r²SCAN run on B-Ta2O5, O-site Br, 4e position, CN = 2 (Ta), average neighbour distance 1.91 Å finished: distance from the Br atom to its nearest neighbour, O (charge +3) = 1.85 Å, displacement of the Br atom from the lattice site (charge +3) = 0.83 Å, distance from the Br atom to its nearest neighbour, Ta (charge +1) = 2.51 Å, displacement of the Br atom from the lattice site (charge +1) = 0.58 Å
HSE run on t-HfO2, O-site Br (remark: this charge state isn't settled) finished: distance from the Br atom to its nearest neighbour, O (charge +3) = 1.82 Å, displacement of the Br atom from the lattice site (charge +3) = 0.35 Å, distance from the Br atom to its nearest neighbour, Hf (charge +1) = 2.49 Å, displacement of the Br atom from the lattice site (charge +1) = 0.43 Å, distance from the Br atom to its nearest neighbour, Hf (charge -1) = 2.53 Å, displacement of the Br atom from the lattice site (charge -1) = 0.41 Å
HSE run on alpha-Al2O3 [R-3c], O-site Br (remark: this charge state isn't settled) finished: distance from the Br atom to its nearest neighbour, O (charge +3) = 1.80 Å, displacement of the Br atom from the lattice site (charge +3) = 0.75 Å, distance from the Br atom to its nearest neighbour, Al (charge +1) = 2.19 Å, displacement of the Br atom from the lattice site (charge +1) = 0.18 Å, distance from the Br atom to its nearest neighbour, Al (charge -1) = 2.20 Å, displacement of the Br atom from the lattice site (charge -1) = 0.21 Å